{"formula": "monoclinic Zn11Ni9Al2O22(OH)2", "sg": "C2/m, no. 12", "xc": "HSE", "average volume per atom [Å3/atom]": 9.4}